Computed values

## the reaction Ru(C2H5)(CO)* → Ru(C2H5)* + CO* on Ru(10-15)
rev-vdW-DF2 results
remark: this method missed its lab check
activation energy from the adsorbed reactant: 0.14 eV

## SiHF3 adsorbate on Ni-terminated δ-Ni2Si(100) (lattice axes b < a < c)
rev-vdW-DF2 results
remark: some starts fell apart, so it may be short-lived
ΔE_ZPE,ads: -0.03 eV
net Bader charge of the adsorbate: -0.14 e
Δφ on adsorption at 1.05 nm² per adsorbate: 0.62 eV
largest harmonic frequency of the adsorbed species: 1837 cm^-1

## β-Si3N4, Au on the Si site, charge +1, spin 1, about C1 symmetry, nucleus: Au with 4 N at 1.94 to 2.14 Å, part of the defect, 1.94 Å from the atom with the most spin
HSE06 hybrid DFT results
remark: transition-metal guests' couplings missed their lab check; the orbital term is left out, and may be large
¹⁹⁷Au hyperfine A-tensor eigenvalue closest to zero: -63.9 MHz
principal component of the ¹⁹⁷Au HFC tensor with the middle absolute value: -87.5 MHz
¹⁹⁷Au principal hyperfine coupling constant of largest magnitude: -95.8 MHz
core-polarization part of the isotropic ¹⁹⁷Au hyperfine coupling: -26.1 MHz

## gaseous Co(acac)2⁺, quintet, cation of: bis(acetylacetonato)cobalt
ωB97X-D3(BJ) results
distance from the cobalt centre to a ligand oxygen atom: 1.850 angstrom
smallest O–Co–O bond angle: 94 °
maximum O-Co-O angle: 118 °

## Si (space group Fd-3m), ordered alloy with Al substituting for 1 of 16 Si atoms, electrically neutral F-43m cell of Si15Al, shear loading along [11-2] on (111), fully relaxed apart from the imposed shear
r2SCAN meta-GGA results
elastic strain energy per atom at a shear strain of 42%: 335.0 meV atom⁻¹

## diamond-cubic Ge (space group Fd-3m), Ir on Ge's site, net spin 1 μB at charge 0 and 0 μB at charge -1
HSE06 hybrid DFT results
remark: the spin is unsure
configuration coordinate displacement ΔQ for the 0/-1 transition: 3.76 amu^½ Å
max. atomic displacement, 0/-1: 0.15 angstrom

## a-SiO2 (4.1 OH/nm²), reaction Mo(cht)(CO)3 → Mo(cht)(CO)2* + CO (Mo(cht)(CO)3 = tricarbonyl(cycloheptatriene)molybdenum) at a full inhibitor layer of (dimethylamino)trimethylsilane (bound by SiMe3(NMe2) + H* → SiC3H9* + C2H7N; 2.8 per nm²), simulation cell cross-section 1.45 nm²
r2SCAN+rVV10 results
remark: not checked against measurements; a spectator ligand has slipped on or left its metal; from a constrained structure, not a true saddle; one patch of a glass that a learned potential made; the slab has a lower form
E_TS − E(separated reactants): 2.45 eV
activation barrier from the adsorbed state: 3.06 eV
ΔE‡ shift of the TS level by the inhibitor (inhibited − uninhibited, best site on each): 1.77 eV

## amorphous InGaZnO4 with an amorphous HfO2 overlayer, Hf atom (bonded to 7 O at 2.08 to 2.30 Å; 0.1 Å into the amorphous HfO2 from the interface) in a stack
HSE06 ΔSCF results
remark: atoms' shifts narrowly missed their lab check; one small model of the interface; the frozen core made Hf's shifts 21% too large in test molecules
ΔE_B(Hf 4f) referenced to the average line position inside the a-HfO2 layer: 0.03 eV

## Be-doped wurtzite Al0.75Sc0.25N with 6.25% cation substitution and compensating N vacancies on 2.08% of N sites, fully relaxed, single Al33Sc12Be3N47 SQS, single domain
DFT (PBEsol) results
remark: not checked against measurements
elastic constant C11: 285 GPa
elastic constant C12: 133 GPa
elastic constant C13: 119 GPa
elastic constant C33: 220 GPa
elastic constant C44: 88 GPa

## CCHCHCHCC adsorbed on the Rh(111) surface
rev-vdW-DF2 results
minimum adsorbate–surface C–Rh distance: 1.96 angstrom
max. C-C bond length (adsorbate): 1.41 angstrom
C–H bond distance in the adsorbate: 1.09 angstrom

## Cd–In pair (neutral atoms, isolated), Φ = V/V_C, with V_C the bare-nucleus Coulomb repulsion, lowest electronic state found
scalar-relativistic r2SCAN results
remark: not checked against measurements
screening function φ(1.4 Å): 0.00203
screening function φ(1.5 Å): 0.00143
screening function φ(1.6 Å): 0.00101
screening function φ(1.8 Å): 0.000487
screening function φ(2 Å): 0.000224
screening function φ(2.2 Å): 8.79e-05

## bare Au(111) substrate, ordered monolayer of the thiol C12H10S (R-SH → RS* + ½ H2, R = biphenyl-4-yl), 3.43 × 10¹⁴ molecules/cm², 1 per cell
r2SCAN+rVV10 on rev-vdW-DF2 geometries results
remark: not checked against measurements; without the herringbone reconstruction
work function Φ of the uncoated substrate: 5.28 eV

## reaction Al(N(CH3)2)2(CH3)* → Al(N(CH3)2)2* + CH3* on Al-terminated Al3Ti(110)
r2SCAN+rVV10//rev-vdW-DF2 results
remark: the same calculation in rev-vdW-DF2 missed its lab check
activation energy from the adsorbed reactant: 0.73 eV
energy of the activated complex relative to the reactant in the gas phase: -2.07 eV

## clean (100) surface of TiN, reaction MoO2Cl2 → MoO2Cl* + Cl* at a full inhibitor layer of bis(dimethylamino)dimethylsilane (bound by SiMe2(NMe2)2 → SiC4H12N* + C2H6N*; 1.1 per nm²), at a gas pressure of 10 Pa, in a 1.78 nm² simulation cell
transition-state theory on rev-vdW-DF2//r2SCAN+rVV10 results
remark: not checked against measurements; from a constrained structure, not a true saddle; the product can fall back, so it assumes a further step that takes 1 s; with estimated vibrations
log₁₀ of the net reaction rate per surface site (s⁻¹) at 250 °C, side reactions ignored: 0.2
log₁₀ of the net reaction rate per surface site (s⁻¹) at 400 °C, side reactions ignored: 0.4
log₁₀ of the net reaction rate per surface site (s⁻¹) at 550 °C, side reactions ignored: 0.5

## amorphous InGaZnO_x (In/Ga/Zn molar ratio 3/1/2), Zn atom (bonded to 4 O; 2.07 Å from the defect) at an O vacancy (charge 0; the missing O was bonded to 1 In, 2 Ga and 1 Zn; nearest metals In at 1.7 Å, Ga at 2.0 Å, Zn at 2.1 Å, Ga at 2.2 Å and In at 3.7 Å)
LAK on r2SCAN geometries results
remark: such values missed their lab check; a learned potential made the glass; it may ionize in a larger cell
QCC C_Q for Zn-67: -26.4 MHz

## H segregant at the N-terminated Mo(110)/TiN(111) coincidence interface, 0.98 nm² of interface per solute atom, surface cell ratio 14:13, relative rotation 0.8°, residual TiN strain 0.2% / -2.7%
r2SCAN meta-GGA results
remark: this method missed its lab check; an idealized interface, with no sites tried inside the TiN; the fracture surfaces are metastable
Δ(2γ_int) per solute atom in the Rice-Wang model, solute on the TiN fracture surface (negative = embrittling): -1.31 eV
solute-induced change in the work of separation per unit area, with the solute left on the TiN fracture surface: -0.21 J/m^2